Relaxed structures from a DFT study of a Si dangling bond (backed by two Si and one Ge) near the interface of SiO2 on Si0.5Ge0.5(001) strained to Si

They can include metastable forms and reference structures, such as a clean host or a free molecule. Learned potentials proposed many of the starting structures, and made any amorphous part.

A reaction's end (Ge44H9NO69Si89), relaxed in r2SCAN:
212
Lattice="10.8886 0 0 0 10.8886 0 0.5626 0.159 30.5215" pbc="T T T"
O 2.838 8.144 0.136
O 8.33 2.63 0.257
H 2.25 2.623 0.53
Si 4.428 4.103 0.561
Si 1.686 7.042 0.587
Si 3.915 9.307 0.621
Si 1.456 1.43 0.822
Si 7.27 1.478 0.792
Si 9.37 3.772 0.846
Si 7.524 7.436 0.772
Si 9.253 9.189 0.853
Si 2.803 5.337 1.828
Ge 5.69 2.754 2.042
Si 8.258 5.51 1.987
Ge 0.156 8.153 2.03
Ge 5.601 8.228 1.966
Si 2.778 10.834 2.037
Ge 10.871 2.605 2.219
Si 8.239 10.799 2.219
Ge 4.172 6.734 3.296
Ge 4.19 1.357 3.379
Si 1.493 4.053 3.375
Si 6.979 4.143 3.466
Ge 9.67 6.748 3.459
Si 1.472 9.514 3.472
Si 6.823 9.531 3.544
Ge 9.553 1.254 3.642
Si 2.847 2.744 4.787
Ge 5.515 5.41 4.834
Si 2.858 8.139 4.766
Si 8.27 8.165 4.821
Si 8.264 2.77 4.897
Ge 0.149 5.361 4.864
Ge 5.491 10.888 4.917
Ge 0.115 10.783 4.955
Ge 1.521 1.361 6.239
Si 4.152 4.062 6.241
Ge 1.534 6.792 6.23
Ge 6.936 6.792 6.237
Si 4.122 9.482 6.247
Ge 6.92 1.387 6.285
Si 9.634 4.051 6.283
Si 9.576 9.461 6.294
Si 8.268 5.39 7.64
Si 2.803 10.829 7.646
Ge 11.016 2.716 7.68
Ge 5.535 2.761 7.68
Si 2.834 5.399 7.655
Ge 11.004 8.146 7.658
Ge 5.548 8.187 7.651
Si 8.255 10.848 7.662
Ge 4.141 1.336 9.033
Ge 9.614 6.748 9.05
Ge 9.603 1.326 9.082
Si 1.513 4.058 9.066
Si 6.948 4.077 9.074
Ge 4.17 6.785 9.072
Si 1.473 9.508 9.063
Si 6.916 9.527 9.068
Si 8.266 8.153 10.41
Si 2.849 2.724 10.462
Si 8.271 2.736 10.481
Ge 5.57 5.4 10.487
Ge 10.999 5.361 10.464
Si 2.822 8.189 10.46
Ge 10.99 10.822 10.495
Ge 5.519 10.872 10.459
Ge 1.506 6.76 11.85
Si 9.561 9.462 11.832
Ge 1.525 1.339 11.87
Ge 6.882 1.384 11.882
Si 9.628 4.046 11.893
Si 4.188 4.05 11.877
Ge 6.973 6.797 11.881
Si 4.136 9.553 11.865
Ge 10.925 8.094 13.215
Ge 5.553 8.23 13.208
Si 8.186 10.79 13.184
Ge 11.031 2.709 13.277
Si 2.875 5.394 13.258
Si 8.309 5.396 13.296
Si 2.831 10.869 13.331
Ge 5.531 2.774 13.38
Ge 9.567 1.23 14.518
Ge 4.233 6.832 14.623
Si 1.421 9.422 14.557
Si 1.556 4.061 14.657
Si 6.881 9.524 14.678
Ge 4.143 1.375 14.827
Si 6.989 4.126 14.75
Ge 9.612 6.758 14.767
Si 10.906 10.702 15.867
Si 8.339 2.639 15.984
Si 2.764 8.145 15.964
Ge 11.095 5.365 16.104
Ge 5.785 5.695 16.114
Si 8.243 8.225 16.078
Si 2.998 2.982 16.209
Ge 5.582 10.865 16.188
O 1.065 0.866 16.562
Si 10.056 3.58 17.256
Si 4.204 4.585 17.35
Si 7.281 1.139 17.434
Si 1.801 6.561 17.398
Si 3.938 9.574 17.356
Si 9.414 9.735 17.38
Si 0.792 1.98 17.709
O 2.282 2.636 17.703
Ge 6.919 7.164 17.755
O 3.042 5.616 17.911
O 8.383 10.906 17.926
H 3.027 10.518 18.062
O 4.985 3.941 18.626
H 9.651 3.961 18.622
O 6.773 1.971 18.745
O 1.096 7.195 18.724
O 9.975 8.944 18.708
Si 5.309 8.523 18.873
O 11.23 1.177 19.039
Si 6.296 3.383 19.378
O 7.527 4.449 19.382
O 9.581 6.39 19.453
Si 10.62 7.648 19.451
Si 7.994 6.002 19.61
O 5.899 9.829 19.701
O 4.745 7.497 20.034
Si 10.929 1.21 20.621
O 5.829 3.12 20.888
O 9.332 1.144 20.954
O 11.026 8.108 20.95
O 0.666 2.58 21.179
O 7.703 6.306 21.19
Si 5.619 10.394 21.197
O 0.705 10.752 21.247
O 4.642 0.788 21.269
O 3.247 2.964 21.55
Si 4.548 7.657 21.639
Si 4.71 2.336 21.744
O 7.033 10.855 21.797
O 1.56 4.962 21.915
Si 10.933 9.419 21.896
O 3.022 7.26 21.992
O 4.908 9.193 22.033
Si 8.582 0.233 22.077
Si 1.762 3.341 22.081
O 9.354 9.701 22.154
O 5.511 6.674 22.479
Si 7.007 6.092 22.638
Si 2.315 6.068 22.824
O 6.981 4.539 23.115
O 5.232 2.491 23.273
O 0.797 9.157 23.295
O 8.694 0.983 23.493
O 1.486 2.833 23.589
O 3.467 5.231 23.596
O 7.759 6.945 23.79
O 1.356 6.695 23.961
Si 6.213 3.49 24.093
H 1.905 3.278 24.333
Si 0.682 8.068 24.479
O 10.034 7.759 24.784
Si 8.113 1.223 24.968
O 7.235 2.584 24.958
O 5.333 4.352 25.143
Si 3.931 5.139 25.13
Si 8.584 7.206 25.148
O 7.202 10.835 25.432
O 2.739 4.3 25.842
O 4.094 6.608 25.768
O 1.36 8.632 25.821
O 9.409 1.419 25.916
O 8.722 5.808 25.972
O 7.888 8.347 26.068
O 5.404 8.885 26.204
Si 6.87 9.564 26.385
H 2.896 10.573 26.369
O 0.824 2.72 26.643
Si 4.576 7.661 26.897
Si 2.193 9.43 26.96
Si 10.209 2.231 27.055
Si 2.131 3.54 27.131
O 9.324 3.552 27.381
Si 9.037 5.142 27.416
O 3.27 8.355 27.567
O 3.291 2.575 27.701
O 5.469 4.133 27.846
O 6.965 10.101 27.925
O 10.372 5.871 28.01
O 5.487 6.822 27.957
H 10.296 8.323 28.056
O 1.167 9.971 28.101
O 5.527 1.414 28.183
H 8.795 7.717 28.217
O 10.387 1.197 28.282
O 1.788 4.626 28.268
O 7.731 5.419 28.337
Si 4.724 2.797 28.416
H 9.041 9.29 28.45
Si 6.126 5.449 28.558
N 9.45 8.377 28.607
Si 6.205 0.179 28.994
Si 0.649 5.451 29.064
Si 11.327 11.038 29.091
O 1.402 6.693 29.779
O 5.091 10.199 29.798
O 1.568 0.978 29.886
H 7.595 7.304 29.94
O 7.287 0.809 30.009
O 4.567 3.092 29.995
O 10.841 4.467 30.125
O 10.381 10.287 30.143
O 5.802 5.368 30.152

A reaction's end (Ge44H9NO69Si89), relaxed in r2SCAN:
212
Lattice="10.8886 0 0 0 10.8886 0 0.5626 0.159 30.5215" pbc="T T T"
O 2.655 8.219 0.092
O 8.389 2.633 0.254
Si 4.063 9.112 0.303
Si 4.408 4.159 0.596
Si 1.619 7.067 0.587
Si 7.265 1.526 0.74
Si 1.395 1.159 0.75
Si 9.492 3.714 0.829
Si 9.246 9.169 0.907
Si 7.594 7.451 0.98
Si 2.812 5.41 1.845
Si 2.923 10.703 1.905
Ge 5.706 2.787 2.028
Si 8.359 5.452 1.975
Ge 5.629 8.323 2.029
Ge 0.182 8.2 2.07
Ge 0.161 2.595 2.176
Si 8.268 10.867 2.174
Ge 4.183 1.338 3.305
Ge 4.218 6.779 3.306
Si 1.553 4.091 3.386
Si 1.564 9.564 3.444
Si 7.023 4.144 3.452
Ge 9.69 6.784 3.469
Ge 9.642 1.293 3.587
Si 6.905 9.586 3.569
Si 2.901 2.749 4.766
Ge 5.564 5.428 4.818
Si 2.896 8.169 4.771
Si 8.313 8.198 4.848
Ge 5.521 0.051 4.893
Si 8.327 2.779 4.869
Ge 0.183 5.388 4.862
Ge 0.166 10.798 4.925
Ge 1.557 1.384 6.221
Si 4.206 4.069 6.225
Ge 1.579 6.813 6.228
Ge 6.967 6.815 6.238
Si 4.171 9.515 6.235
Ge 6.971 1.408 6.267
Si 9.671 4.072 6.274
Si 9.641 9.487 6.296
Si 2.881 5.408 7.64
Si 8.305 5.411 7.634
Si 2.844 10.856 7.634
Ge 0.168 2.737 7.671
Ge 5.592 2.782 7.673
Ge 0.168 8.167 7.664
Ge 5.582 8.213 7.65
Si 8.299 10.867 7.652
Ge 4.186 1.359 9.022
Ge 9.654 6.769 9.044
Ge 9.64 1.349 9.076
Si 1.555 4.077 9.059
Si 6.99 4.101 9.076
Ge 4.205 6.804 9.066
Si 1.522 9.532 9.063
Si 6.959 9.548 9.063
Si 8.305 8.171 10.407
Si 2.891 2.743 10.455
Si 8.31 2.755 10.483
Ge 5.605 5.422 10.485
Ge 11.039 5.379 10.46
Si 2.86 8.206 10.463
Ge 11.027 10.842 10.489
Ge 5.556 10.891 10.454
Si 9.598 9.481 11.83
Ge 1.565 1.358 11.865
Ge 6.915 1.402 11.883
Si 4.223 4.071 11.877
Si 9.668 4.066 11.893
Ge 1.541 6.778 11.854
Ge 7.009 6.818 11.88
Si 4.175 9.571 11.865
Ge 10.958 8.113 13.219
Ge 5.588 8.246 13.212
Si 8.217 10.803 13.183
Ge 11.071 2.726 13.275
Si 2.909 5.411 13.264
Si 8.343 5.415 13.295
Si 2.866 10.886 13.331
Ge 5.562 2.792 13.382
Ge 9.602 1.246 14.51
Ge 4.267 6.85 14.631
Si 1.456 9.44 14.561
Si 1.591 4.074 14.665
Si 7.021 4.145 14.75
Si 6.914 9.54 14.685
Ge 4.172 1.393 14.833
Ge 9.641 6.777 14.772
Si 10.932 10.717 15.865
Si 8.373 2.655 15.975
Si 2.797 8.163 15.973
Ge 11.125 5.381 16.104
Ge 5.814 5.706 16.125
Si 8.265 8.234 16.093
Si 3.02 2.99 16.229
Ge 5.614 10.884 16.192
O 1.082 0.888 16.564
Si 10.077 3.602 17.258
Si 7.315 1.161 17.431
Si 4.231 4.598 17.364
Si 1.828 6.575 17.403
Si 3.969 9.596 17.366
Si 9.44 9.75 17.381
Si 0.803 1.992 17.718
O 2.297 2.645 17.722
Ge 6.939 7.178 17.781
O 3.069 5.632 17.92
O 8.412 10.925 17.928
H 3.055 10.545 18.061
O 5.017 3.971 18.646
H 9.65 3.988 18.616
O 6.815 2.005 18.738
O 1.114 7.201 18.729
O 10 8.958 18.71
Si 5.326 8.541 18.895
O 11.216 1.171 19.032
Si 6.325 3.4 19.396
O 7.546 4.475 19.447
O 9.596 6.408 19.481
Si 10.64 7.661 19.455
Si 8.01 6.031 19.66
O 5.922 9.837 19.737
O 4.744 7.515 20.05
Si 10.918 1.222 20.616
O 5.846 3.098 20.895
O 9.326 1.167 20.976
O 11.047 8.126 20.953
O 0.662 2.6 21.14
O 7.736 6.349 21.248
Si 5.625 10.399 21.231
O 4.631 0.781 21.297
O 0.695 10.772 21.261
O 3.251 2.973 21.517
Si 4.706 2.338 21.741
Si 4.55 7.66 21.656
O 7.025 10.893 21.843
O 1.564 4.969 21.872
Si 10.923 9.433 21.895
Si 1.764 3.349 22.043
O 3.022 7.271 22.015
Si 8.584 0.248 22.098
O 4.927 9.188 22.066
O 9.339 9.705 22.133
O 5.501 6.654 22.485
Si 7.007 6.111 22.679
Si 2.294 6.066 22.811
O 7.007 4.547 23.13
O 5.206 2.523 23.276
O 0.758 9.162 23.307
O 8.726 0.968 23.532
O 1.482 2.831 23.546
O 3.426 5.216 23.6
O 1.291 6.675 23.92
O 7.684 6.971 23.881
Si 6.211 3.501 24.092
H 1.964 3.213 24.287
Si 0.641 8.049 24.467
O 9.993 7.754 24.803
Si 8.082 1.198 24.985
O 7.209 2.563 24.953
O 5.344 4.39 25.134
Si 3.897 5.096 25.129
Si 8.554 7.212 25.22
O 7.176 10.791 25.405
O 2.759 4.144 25.799
O 3.975 6.564 25.79
O 1.358 8.581 25.796
O 9.318 1.385 26.009
O 8.705 5.787 26.005
O 5.394 8.835 26.125
O 7.909 8.341 26.213
Si 6.832 9.553 26.396
H 2.761 10.602 26.402
O 0.751 2.643 26.661
Si 4.519 7.662 26.846
Si 2.115 9.41 26.96
Si 10.153 2.17 27.137
Si 2.021 3.538 27.103
O 9.34 3.548 27.459
Si 8.954 5.115 27.454
O 3.257 8.393 27.549
O 5.18 4.21 27.828
O 3.088 2.595 27.866
O 5.467 6.84 27.887
O 6.83 10.155 27.916
O 1.594 4.795 28.019
O 5.494 1.581 28.11
O 1.048 9.874 28.088
O 10.118 5.981 28.213
O 7.574 5.298 28.296
O 10.333 1.122 28.364
Si 4.563 2.846 28.473
Si 5.969 5.437 28.515
Si 6.134 0.337 28.944
Si 0.553 5.487 29.043
H 7.994 6.9 29.138
Si 11.022 10.734 29.112
H 8.38 8.501 29.26
H 6.802 8.004 29.528
N 7.803 7.755 29.659
O 1.304 6.689 29.805
O 9.916 9.727 29.787
O 4.94 10.57 29.799
O 7.291 0.925 29.91
H 5.377 8.314 29.906
O 4.487 3.144 30.06
O 10.93 4.356 30.06
O 5.741 5.42 30.125
H 2.527 2.249 30.299
O 0.967 0.344 30.386

A reaction's end (Ge44H9NO69Si89), relaxed in HSE06:
212
Lattice="10.8886 0 0 0 10.8886 0 0.5626 0.159 30.5215" pbc="T T T"
O 2.847 8.13 0.153
O 8.329 2.631 0.277
H 2.3 2.577 0.589
Si 4.423 4.107 0.563
Si 1.695 7.032 0.601
Si 3.922 9.292 0.638
Si 1.465 1.405 0.841
Si 7.27 1.476 0.796
Si 7.532 7.418 0.801
Si 9.257 9.177 0.838
Si 9.373 3.766 0.863
Si 2.81 5.334 1.844
Ge 5.683 2.746 2.041
Si 8.261 5.497 2.012
Ge 0.153 8.144 2.033
Ge 5.607 8.215 1.981
Si 2.775 10.806 2.055
Ge 10.881 2.595 2.226
Si 8.242 10.786 2.208
Ge 4.176 6.726 3.31
Ge 4.186 1.347 3.381
Si 1.5 4.045 3.381
Si 6.973 4.13 3.473
Ge 9.675 6.742 3.47
Si 1.47 9.494 3.485
Si 6.831 9.526 3.546
Ge 9.552 1.241 3.64
Si 2.849 2.736 4.791
Ge 5.517 5.4 4.842
Si 2.86 8.128 4.776
Si 8.273 8.161 4.823
Si 8.264 2.759 4.896
Ge 0.156 5.353 4.868
Ge 5.493 10.882 4.917
Ge 0.114 10.773 4.957
Ge 1.522 1.353 6.239
Si 4.151 4.054 6.246
Ge 1.539 6.781 6.238
Ge 6.94 6.785 6.239
Si 4.123 9.476 6.247
Ge 6.923 1.378 6.287
Si 9.634 4.043 6.28
Si 9.575 9.455 6.298
Si 8.271 5.381 7.636
Si 2.806 10.821 7.644
Ge 11.015 2.709 7.678
Ge 5.538 2.755 7.679
Si 2.837 5.388 7.66
Ge 11.005 8.139 7.657
Ge 5.55 8.181 7.65
Si 8.257 10.84 7.663
Ge 4.142 1.33 9.031
Ge 9.614 6.741 9.047
Ge 9.602 1.322 9.082
Si 1.514 4.051 9.066
Si 6.952 4.072 9.071
Ge 4.172 6.78 9.072
Si 1.476 9.502 9.059
Si 6.918 9.521 9.066
Si 8.267 8.147 10.405
Si 2.851 2.719 10.457
Si 8.271 2.732 10.478
Ge 5.574 5.395 10.482
Ge 11.001 5.357 10.461
Si 2.821 8.186 10.457
Ge 10.992 10.816 10.488
Ge 5.521 10.868 10.456
Ge 1.508 6.757 11.849
Si 9.562 9.457 11.824
Ge 1.528 1.333 11.863
Ge 6.882 1.381 11.882
Si 4.189 4.046 11.868
Si 9.627 4.044 11.886
Ge 6.975 6.794 11.876
Si 4.133 9.551 11.858
Si 2.88 5.39 13.249
Ge 10.925 8.095 13.211
Ge 5.55 8.227 13.197
Si 8.188 10.781 13.175
Ge 11.032 2.706 13.264
Si 8.309 5.392 13.287
Si 2.833 10.864 13.326
Ge 5.527 2.772 13.374
Ge 9.572 1.227 14.504
Si 1.558 4.057 14.641
Ge 4.232 6.829 14.617
Si 1.425 9.423 14.555
Si 6.987 4.127 14.738
Si 6.879 9.52 14.666
Ge 4.139 1.371 14.822
Ge 9.608 6.757 14.758
Si 10.905 10.7 15.859
Si 8.338 2.637 15.959
Si 2.768 8.143 15.959
Ge 11.099 5.364 16.079
Ge 5.787 5.696 16.106
Si 8.229 8.218 16.067
Si 2.988 2.979 16.199
Ge 5.584 10.861 16.175
O 1.053 0.851 16.582
Si 10.051 3.583 17.225
Si 4.2 4.582 17.336
Si 7.285 1.142 17.413
Si 1.8 6.555 17.384
Si 3.944 9.572 17.35
Si 9.404 9.73 17.354
Si 0.781 1.986 17.702
O 2.269 2.64 17.686
Ge 6.915 7.162 17.756
O 3.04 5.612 17.894
O 8.384 10.908 17.898
H 3.033 10.52 18.047
O 4.99 3.941 18.605
H 9.632 3.98 18.581
O 6.779 1.983 18.716
O 1.085 7.185 18.702
O 9.969 8.931 18.672
Si 5.309 8.53 18.877
O 11.213 1.219 19.047
Si 6.296 3.384 19.362
O 7.523 4.451 19.382
Si 10.616 7.651 19.431
O 9.577 6.395 19.457
Si 7.995 6 19.616
O 5.895 9.835 19.703
O 4.748 7.51 20.04
Si 10.922 1.238 20.628
O 5.819 3.112 20.865
O 11.032 8.135 20.917
O 9.331 1.172 20.975
O 0.663 2.601 21.19
O 7.71 6.297 21.196
Si 5.62 10.402 21.197
O 0.699 10.774 21.236
O 4.637 0.788 21.267
O 3.244 2.968 21.547
Si 4.559 7.669 21.643
Si 4.705 2.337 21.731
O 7.034 10.869 21.79
O 1.568 4.972 21.929
Si 10.93 9.436 21.87
O 3.036 7.266 21.995
O 4.915 9.203 22.037
Si 8.581 0.24 22.078
Si 1.766 3.353 22.086
O 9.351 9.709 22.121
O 5.53 6.696 22.482
Si 7.017 6.099 22.645
Si 2.322 6.084 22.83
O 6.969 4.549 23.123
O 5.232 2.495 23.255
O 0.785 9.17 23.27
O 8.696 0.955 23.509
O 1.497 2.838 23.59
O 3.469 5.249 23.604
O 7.778 6.941 23.797
O 1.361 6.723 23.955
Si 6.205 3.488 24.086
H 1.9 3.287 24.336
Si 0.684 8.096 24.465
O 10.042 7.781 24.787
O 7.229 2.578 24.938
Si 8.106 1.22 24.974
O 5.316 4.329 25.143
Si 3.928 5.136 25.134
Si 8.598 7.22 25.154
O 7.194 10.84 25.447
O 2.725 4.311 25.84
O 4.108 6.597 25.777
O 1.369 8.68 25.792
O 9.391 1.43 25.93
O 8.748 5.829 25.983
O 7.898 8.36 26.072
O 5.412 8.872 26.213
Si 6.868 9.566 26.393
H 2.916 10.594 26.378
O 0.822 2.714 26.626
Si 4.574 7.657 26.902
Si 2.2 9.45 26.949
Si 10.211 2.237 27.055
Si 2.119 3.542 27.122
O 9.345 3.569 27.383
Si 9.042 5.155 27.424
O 3.263 8.357 27.548
O 3.285 2.589 27.691
O 5.471 4.127 27.852
O 6.948 10.111 27.931
O 5.471 6.816 27.971
O 10.355 5.891 28.051
O 1.174 9.984 28.093
O 5.501 1.415 28.213
H 10.279 8.373 28.157
O 10.404 1.208 28.283
O 1.754 4.617 28.259
O 7.721 5.421 28.323
H 8.797 7.715 28.292
Si 4.708 2.805 28.422
H 8.979 9.304 28.484
Si 6.12 5.444 28.561
N 9.413 8.412 28.674
Si 6.195 0.183 29.009
Si 11.341 0.159 29.093
Si 0.643 5.447 29.081
O 1.418 6.671 29.795
O 5.099 10.196 29.825
O 1.58 0.983 29.893
O 7.283 0.818 30.01
O 4.528 3.122 29.99
H 7.609 7.258 29.974
O 10.838 4.472 30.147
O 5.808 5.361 30.154
O 10.408 10.292 30.151

A reaction's end (Ge44H9NO69Si89), relaxed in HSE06:
212
Lattice="10.8886 0 0 0 10.8886 0 0.5626 0.159 30.5215" pbc="T T T"
O 2.868 8.173 0.157
O 8.348 2.685 0.265
Si 4.404 4.156 0.611
Si 1.713 7.065 0.565
Si 1.293 1.267 0.709
Si 3.91 9.35 0.667
Si 7.275 1.549 0.789
Si 9.39 3.823 0.848
Si 7.406 7.485 0.852
Si 9.129 9.173 0.871
Si 2.817 5.412 1.875
Si 2.769 0.016 2.017
Si 8.231 5.535 1.985
Ge 0.141 8.215 1.963
Ge 5.689 2.798 2.05
Ge 5.55 8.291 2.064
Ge 0.069 2.669 2.17
Si 8.264 10.887 2.196
Ge 4.191 1.399 3.376
Si 1.522 4.104 3.387
Ge 4.167 6.774 3.363
Ge 9.671 6.8 3.418
Si 1.474 9.548 3.436
Si 6.989 4.173 3.474
Si 6.859 9.607 3.547
Ge 9.617 1.32 3.607
Si 2.862 2.784 4.795
Ge 0.142 5.41 4.843
Si 2.843 8.19 4.777
Si 8.289 8.212 4.806
Ge 5.498 0.048 4.918
Si 8.292 2.803 4.881
Ge 5.536 5.438 4.853
Ge 0.131 10.815 4.936
Ge 1.533 1.392 6.232
Ge 1.526 6.83 6.228
Ge 6.957 6.838 6.232
Si 4.127 9.525 6.243
Ge 6.938 1.431 6.276
Si 4.163 4.098 6.252
Si 9.643 4.094 6.273
Si 9.586 9.504 6.284
Si 2.836 5.437 7.649
Si 8.281 5.428 7.634
Ge 5.555 8.225 7.643
Si 2.815 10.867 7.645
Ge 5.554 2.799 7.68
Ge 11.024 2.753 7.668
Ge 11.006 8.186 7.656
Si 8.263 10.884 7.653
Ge 4.157 1.371 9.03
Ge 9.623 6.784 9.048
Ge 9.61 1.363 9.074
Si 1.523 4.091 9.06
Si 6.963 4.117 9.072
Ge 4.177 6.821 9.066
Si 1.484 9.542 9.057
Si 6.926 9.562 9.06
Si 8.272 8.186 10.403
Si 2.861 2.758 10.453
Si 8.279 2.769 10.477
Ge 5.577 5.434 10.48
Ge 11.01 5.393 10.459
Si 2.828 8.223 10.457
Ge 5.53 10.903 10.456
Ge 10.997 10.854 10.484
Si 9.569 9.492 11.823
Ge 1.537 1.367 11.858
Ge 6.891 1.414 11.883
Si 4.197 4.081 11.87
Si 9.636 4.078 11.886
Ge 1.517 6.79 11.85
Ge 6.981 6.829 11.875
Si 4.142 9.584 11.859
Ge 10.931 8.125 13.211
Ge 5.556 8.257 13.201
Si 8.194 10.81 13.178
Ge 11.041 2.736 13.262
Si 2.888 5.421 13.254
Si 8.315 5.424 13.286
Si 2.839 10.896 13.324
Ge 5.533 2.802 13.376
Ge 9.581 1.253 14.503
Si 1.568 4.081 14.644
Ge 4.244 6.856 14.624
Si 1.435 9.451 14.555
Si 6.996 4.154 14.739
Si 6.887 9.546 14.672
Ge 4.146 1.397 14.826
Ge 9.614 6.785 14.76
Si 10.91 10.724 15.859
Si 8.347 2.662 15.958
Si 2.776 8.17 15.962
Ge 11.104 5.385 16.079
Ge 5.796 5.716 16.115
Si 8.232 8.238 16.078
Si 2.992 3 16.209
Ge 5.589 10.885 16.181
O 1.056 0.88 16.578
Si 10.056 3.606 17.232
Si 4.208 4.602 17.345
Si 7.293 1.167 17.414
Si 1.807 6.576 17.381
Si 3.953 9.592 17.361
Si 9.41 9.751 17.359
Si 0.782 2.003 17.71
O 2.27 2.659 17.695
Ge 6.924 7.176 17.776
O 3.047 5.636 17.893
O 8.391 10.932 17.899
H 3.041 10.541 18.055
O 4.997 3.969 18.619
H 9.627 4.008 18.582
O 6.788 2.011 18.714
O 1.085 7.202 18.695
O 9.973 8.949 18.675
Si 5.312 8.539 18.89
O 11.21 1.215 19.043
Si 6.299 3.402 19.377
O 7.525 4.471 19.415
Si 10.62 7.666 19.432
O 9.58 6.412 19.468
Si 8.002 6.017 19.654
O 5.906 9.836 19.721
O 4.747 7.514 20.047
Si 10.925 1.233 20.627
O 5.822 3.108 20.875
O 11.045 8.142 20.915
O 9.336 1.168 20.983
O 0.668 2.6 21.174
O 7.743 6.303 21.244
Si 5.633 10.392 21.22
O 0.707 10.775 21.243
O 4.649 0.777 21.29
O 3.251 2.946 21.558
Si 4.715 2.328 21.747
Si 4.567 7.657 21.654
O 7.045 10.864 21.812
O 1.589 4.959 21.906
Si 10.94 9.434 21.877
O 3.047 7.254 22.012
Si 8.593 0.237 22.092
Si 1.771 3.341 22.08
O 4.933 9.187 22.055
O 9.362 9.705 22.127
O 5.532 6.669 22.48
Si 7.025 6.098 22.685
Si 2.329 6.061 22.829
O 6.992 4.545 23.161
O 5.246 2.494 23.267
O 0.79 9.151 23.274
O 8.717 0.95 23.524
O 1.479 2.833 23.58
O 3.465 5.22 23.615
O 1.338 6.685 23.934
O 7.73 6.96 23.863
Si 6.221 3.474 24.112
H 1.919 3.248 24.326
Si 0.676 8.06 24.455
O 10.03 7.761 24.776
Si 8.11 1.183 24.989
O 7.232 2.542 24.961
Si 3.919 5.088 25.147
O 5.326 4.312 25.168
Si 8.6 7.202 25.202
O 7.209 10.781 25.428
O 2.735 4.202 25.82
O 4.059 6.552 25.796
O 1.387 8.617 25.775
O 9.378 1.376 25.97
O 8.756 5.785 25.98
O 7.958 8.334 26.185
O 5.445 8.813 26.208
Si 6.888 9.535 26.418
H 2.8 10.595 26.472
O 0.855 2.559 26.662
Si 4.566 7.622 26.896
Si 2.141 9.386 26.977
Si 10.225 2.149 27.098
Si 2.115 3.462 27.115
O 9.447 3.539 27.405
Si 9.069 5.115 27.422
O 3.27 8.346 27.549
O 3.276 2.555 27.761
O 5.423 4.153 27.943
O 6.925 10.147 27.928
O 10.364 5.924 28.017
O 5.458 6.787 27.963
O 1.06 9.821 28.111
O 1.715 4.581 28.19
O 10.366 1.102 28.332
O 5.493 1.464 28.308
O 7.731 5.273 28.305
Si 4.675 2.839 28.516
Si 6.158 5.465 28.612
Si 6.216 0.214 29.032
Si 0.669 5.461 29.032
H 8.165 7.937 29.036
Si 11.025 10.716 29.097
H 6.624 8.153 29.535
O 1.553 6.633 29.725
H 10.08 7.344 29.698
N 7.476 7.649 29.715
O 9.902 9.764 29.788
O 5.147 10.196 29.854
O 7.311 0.85 30.024
O 4.423 3.167 30.085
O 10.853 4.534 30.134
O 5.822 5.373 30.206
H 2.463 2.332 30.258
O 0.996 0.347 30.353
H 10.014 7.009 30.361
